First-principles data

compound & system & method & remark & result \\
\hline
amorphous InGaZnO_x (In/Ga/Zn molar ratio 1/3/6) & Ga atom (bonded to 4 O; 3.18 Å from the defect) at interstitial H (charge +1; as a hydroxyl; nearest metals Ga at 2.4 Å, Zn at 2.4 Å, Zn at 2.6 Å, Ga at 3.2 Å and Zn at 3.4 Å) & DFT-r2SCAN & not checked against measurements; a learned potential made the glass; without the cell's charged background, about 0.2 eV higher per unit of positive charge; with the core hole its sign may differ & Ga 1s XPS binding energy shift (initial-state approximation) referenced to the mean of all Ga sites in the defect-free film 0.01 eV; Ga 1s binding energy shift without final-state effects, relative to the same atom in the absence of the defect 0.05 eV \\
an isolated pair of neutral K and Ag atoms & lowest electronic state found, classical scattering by the repulsive part of the potential, by centre-of-mass energy & scalar-relativistic CCSD(T) & not checked against measurements & diffusion cross section at 100 eV 4.10 Å²; diffusion cross section at 300 eV 2.48 Å²; diffusion cross section at 1000 eV 1.35 Å²; diffusion cross section at 3000 eV 0.667 Å² \\